Crystal  Space group  System  Theory  Remark  Result
Sr2HfTiO6 (strontium hafnium titanium oxide)  P4/mmm  +2.4% [001] uniaxial strain  DFT (PBEsol)  -  mean atomic volume 13 Å^3/atom
WHfS4 (tungsten hafnium sulfide)  I-4  -  DFT (PBE)  -  density ρ 5.127 g/cc; average nearest-neighbor distance ⟨d_NN⟩ 2.295 Å; unit cell dimension a 5.537 Å; c-axis lattice parameter 10.37 Å; mean bond length between the Hf site and its 4 nearest neighbours 2.425 Å
Co-Pd-Fe compound CoPd2Fe  P4/mmm  -  PET-OMat-S (machine-learned potential)  -  enthalpy of formation 0.0 eV per atom
Ti3W4  Fmmm  -0.8% uniaxial strain along [001]  DFT (PBEsol)  -  calculated band gap 0.0 eV
Pd5CdSe (palladium cadmium selenide)  P4/mmm  -  DFT (PBEsol)  -  enthalpy of formation -0.3 eV per atom
IrPdGe (iridium palladium germanide)  P63/mmc  -  MACE-MPA-0 (machine-learned potential)  -  mean atomic volume 15 Å^3/atom
Co-Ni-Fe compound Co3NiFe8  Pm-3m  -  SCAN  -  magnetization M 2.4 μ_B/atom
HfTiMo2N4  Pmm2  -  SevenNet-0 (machine-learned potential)  -  modulus of rigidity (Hill average) 91.46 GPa; Young's modulus E in the Hill approximation 248.3 GPa; Voigt-Reuss-Hill Poisson ratio ν_VRH 0.357; longitudinal sound velocity v_l (polycrystalline) 6.629 km s⁻¹; speed of sound (shear waves, polycrystal) 3.123 km s⁻¹; elastic-constant Debye temperature T_D 477.9 K
CsCl-type cesium bromide  Pm-3m  -  SCAN  -  CBM effective mass 0.32 m_0
HfTiZr2S8 (hafnium titanium zirconium sulfide)  C222  -  PET-MAD-S 1.6 (machine-learned potential)  -  enthalpy of formation -1.6 eV per atom
ordered GeSe0.25S0.75  Pm-3m  -  DFT (PBEsol)  -  bulk modulus K 71 GPa
SnSiSe4  C2  -3% biaxial strain in the (010) plane  DFT (PBEsol)  -  longest Si bond length in the first coordination shell 2.298 Å; strain component in the direction normal to (010) 2.205 %
Mg4PTe2Br  Pmm2  -  PET-MAD-S 1.6 (machine-learned potential)  -  frequency of the lowest Γ-point optical mode (negative values denote imaginary frequencies) 38.60 cm-1
Na2LuCoF7  Imma  -  PBE+U  -  mean atomic volume 14 Å^3/atom
Co3PdTe4 (cobalt palladium telluride)  P2/m  (100) in-plane biaxial strain of -1.2%  DFT (PBE)  doubtful  longest Pd bond length in the first coordination shell 2.783 Å; strain component in the direction normal to (100) 1.152 %
Ta3SbO10  Pm  +1.5% [010] uniaxial strain  PET-OMat-S+D3(BJ) (machine-learned potential)  -  energy relative to the unstrained structure 5.685 meV per atom; uniaxial stress σ (positive in tension) 8.914 GPa